Computed values

orthorhombic ordered AlAs0.5Sb0.5 [C222, orthorhombic], uniaxial [100] strain of -4.5% by DFT (PBEsol) -> energy relative to the unstrained structure 9.510 meV atom⁻¹, axial stress under uniaxial loading (tensile positive) -2.437 GPa